Task: estimate the AM05 result for In₄Ga₂P₃As₃ in #8 (remark: doubtful: the gap is so narrow that the bands may be inverted).
Answer: hole effective mass m_h* harmonically averaged over directions 0.064 mₑ